magnesium at the coincidence-lattice interface of copper (111) with the oxygen-terminated (0001) face of α-quartz SiO2, Γ = 1/0.66 atoms/nm², 4:1 interface supercell, twisted by 0°, SiO2 lattice strained 2.8% and 2.8%; RPBE (remark: not checked against measurements; an idealized interface, with no sites tried inside the SiO2); lowest segregation energy, referenced to a substitutional site in bulk Cu (negative values favour segregation): -2.58 eV